At the RPBE//r2SCAN+rVV10 level, the etch step (*O)3Zr(OH) + HCl(g) → (*O)3ZrCl + H2O(g) (HCl replacing OH; Zr in place of the reacting Si atom) on α-cristobalite SiO2(101) with 4.9 single silanols per nm² (1.63 nm² cell) (remark: r2SCAN+rVV10 missed its lab check on barriers; a higher saddle may lie on the way; the saddle covers only a later part of the step; the saddle covers only part of the step; the saddle may be that of another motion) shows a reverse barrier (from the adsorbed products) of 0.14 eV. At the r2SCAN on HSE06 geometries level, V_In-W_In in IGZO (space group P2/m) (Ga and Zn ordered in rows, charge +2, spin 1, on the In site with 6 O at a mean 2.19 Å and the In site with 6 O at a mean 2.19 Å, about C2 symmetry, nucleus: O with 2 Ga at 1.90 Å and 1 Zn at 1.99 Å, 2.85 Å from the atom with the most spin, mean of 2 alike) (remark: in a test radical the isotropic part was over 25% off the all-electron value) shows an isotropic ¹⁷O hyperfine coupling a of -4.24 MHz and an axial ¹⁷O hyperfine coupling b (A∥ = a + 2b) of -4.66 MHz. At the r2SCAN meta-GGA level, Zr substituting for Ru at the unstable stacking fault for 1/3[-12-10] slip on (10-10) in ruthenium (space group P63/mmc) shows a Bader charge of Zr (on the site nearest the fault plane) of 1.62 e, a distance from Zr to its nearest atom (on the site nearest the fault plane) of 2.566 Å, a Bader charge of Zr (far from the fault) of 1.57 e, a distance from Zr to its nearest atom (far from the fault) of 2.705 Å and a relaxation volume (far from the fault) of 6.9 Å³. At the DD-PBE0 level, H_i defect in amorphous In-Zn oxide, cation ratio In:Zn = 1:5 (electron chemical potential at the CBM, ½H2 as the reservoir) (remark: a learned potential made the glass; the activation energy is too high, to judge by measurements) shows a standard deviation over samples of the lowest formation energy plus long-range migration barrier (charge +1) of 0.10 eV. At the r2SCAN+rVV10 level, a slab model of the monoclinic HfO2 (-101) surface (P21/c, free-standing, 8 cation layers) (+3% equibiaxial strain, adsorbate-free) (remark: not checked against measurements) shows an effective coordination number in cation layer 1 (counted from the surface, mean of both faces) of 4.8, an effective coordination number in cation layer 2 (counted from the surface, mean of both faces) of 6.6, an effective coordination number in cation layer 3 (counted from the surface, mean of both faces) of 7.0 and an effective coordination number in cation layer 4 (counted from the surface, mean of both faces) of 6.7. According to r2SCAN ΔSCF on r2SCAN+rVV10 geometries, a Si atom (in ClSi; bonded to Cl, and to 4 W of the surface) of reacted Si2Cl6 (split into ClSi (on W), Cl2Si (on W) and 3 × Cl (on W)) on bare W(110) slab (θ = 0.88 nm⁻²) (remark: not checked against measurements; other products may be lower) has a core-level Si 2p3/2 binding-energy shift (relative to Si bonded to 3 Cl and Si in gaseous Si2Cl6, after adding the adsorbate-free surface's work function) of -4.76 eV, an initial-state part of the Si 2p3/2 shift (relative to Si bonded to 3 Cl and Si in gaseous Si2Cl6, after adding the adsorbate-free surface's work function) of -1.74 eV and a final-state (screening) part of the Si 2p3/2 shift (relative to Si bonded to 3 Cl and Si in gaseous Si2Cl6, after adding the adsorbate-free surface's work function) of -3.02 eV. At the r2SCAN + Boltzmann transport level, bcc Mo(100) with one adsorbed Si atom per cell (159 Å² surface cell) (remark: this method missed its lab check; the bare face reconstructs in this cell) shows a diffuseness 1 - p of electron scattering (share of drift momentum lost, 0 if specular) of 0.738, an added resistivity times thickness per surface of a thick film of 9.44 μΩ cm nm, a diffuse-scattering cross-section per defect of 16.5 Å² and a rise in resistivity times thickness over the clean surface's, scaled to one defect per nm² of 2.12 μΩ cm nm. At the RPBE//r2SCAN+rVV10 level, the reaction 1/2 H2(g) → H(surface) on Si(100)-p(2×2) + 5.1 H/nm², adsorbed on the bare buckled-dimer surface (simulation cell with a 1.18 nm² cross-section parallel to the surface) (remark: r2SCAN+rVV10 missed its lab check on metals) shows a mean reaction energy (from zero up to this coverage) of -0.87 eV and a mean reaction energy (from 3.4 per nm² up to this coverage) of -0.88 eV. According to r2SCAN+rVV10, the removal of one surface atom as NH3(g) on Si3N4(10-10) (β phase, clean surface + 6.8 adsorbed HCl per nm²) (simulation cell with a 1.32 nm² cross-section parallel to the surface) (remark: not checked against measurements; a rebuilt layer, which a real surface needn't reach; an upper bound) has a removal energy (at the easiest site found, with any ligands taken from the surface) of 5.68 eV. At the LAK + Boltzmann transport with a constant mean free path level, La2MgNi2 (space group P4/mbm) (r2SCAN-relaxed structure) (remark: the same calculation in r2SCAN missed its lab check) shows an apparent carrier density from the size of the mean Hall coefficient at 295 K of 4.42 ×10²² cm⁻³ and a Hall mobility at 295 K per nm of mean free path of 0.805 cm²/(V s). At the CCSD(T)//ωB97X-D3(BJ) level, the gas-phase dissociative ionization e⁻ + AlBr → Al⁺ + Br + 2 e⁻ (remark: not checked against measurements) shows a thermochemical threshold energy at 0 K of 10.43 eV. According to BEEF-vdW on rev-vdW-DF2 geometries, an ordered monolayer of the sulfonic acid C12H26O3S (R-SO3H → RSO3* + H*, R = dodecyl, H* on a surface anion) on bare α-Al2O3(0001) (3.41 molecules per nm², 2 per cell) (remark: this kind of calculation missed its lab check; such changes were mostly too negative) has a change in work function on coating (the step in the vacuum level, with no band bending) of -0.07 eV.